{"compound": "Al1 Cr1 O6 Y2", "space_group": "P4/mmm", "method": "M05-2X", "remark": "not the ground state", "net magnetic moment [μB/atom]": 0.30}
{"compound": "Ag2 Mn2 Ni1 O6", "space_group": "R3", "system": "at 2 GPa", "method": "AM05", "net magnetic moment [μB/atom]": 0.18}
{"compound": "Cr5 Mg1 O8", "space_group": "F-43m", "method": "DFT (LDA)", "net magnetic moment [μB/atom]": 1.11}
{"compound": "Cr1 Mo2 N2 Nb1", "space_group": "P4mm", "system": "+3% equibiaxial strain in (001)", "method": "DFT (PBEsol)", "net magnetic moment [μB/atom]": 0.34}